Computed values

Within r2SCAN+rVV10, CdTe(111)B (F-43m) covered by Tl(0001) (P63/mmc) is found to have a minimum interfacial distance of 2.91 Å and an interface dipole of -0.676 eV.
LaRh2(111) (Fd-3m) covered by Co2Si(001) (Pnma) was studied in r2SCAN+rVV10, where its work of separation per unit area equals 3.12 J/m2, its minimum interfacial distance equals 2.32 Å and its contact potential difference equals 1.68 eV.